Computed values

- rhombohedral B$_{2}$CV$_{6}$ in R$\bar{3}$, no. 148: DFT-HSE06 (remark: doubtful: it includes the strain energy of another functional's geometry) mixing energy relative to CV$_{2}$ and BV$_{2}$ in the P$\bar{3}$m1 structure 7.437 meV/atom